BaGa(BO3)F2 (0001) in P6_3/m was studied in r2SCAN, where its surface energy γ equals 0.62 J/m2.

The (101) surface of YPd2O4 in I41/a was studied in r2SCAN, where its surface energy γ equals 1.62 J/m2.

Within r²SCAN+rVV10, the (20-25) surface of InSnBr3 in R3c is found to have a surface energy γ of 0.17 J/m2.

Ti3O5 (1 0 2) in C2/m was studied in r2SCAN, where its surface energy γ equals 0.93 J/m2.

Within r2SCAN, the (10-10) surface of Zr6CoGa2 in P-62m is found to have a surface energy γ of 1.76 J/m2.

CaPb3Se4 (2 0 1) in Cmmm was studied in r2SCAN, where its surface energy γ equals 0.26 J/m2.

Cu2CdSiSe3S (0 1 0) in Cm was studied in r2SCAN, where its surface energy γ equals 0.54 J/m2.

Within r2SCAN, Ba3BiO (2 1 1) in Pm-3m is found to have a surface energy γ of 0.35 J/m2.